1. Ta4N5 [I4/m], Mn on N's site, the lowest of the inequivalent sites: RPBE on r²SCAN geometries (remark: not checked against measurements) solution energy (against bulk Mn and N2) 2.64 eV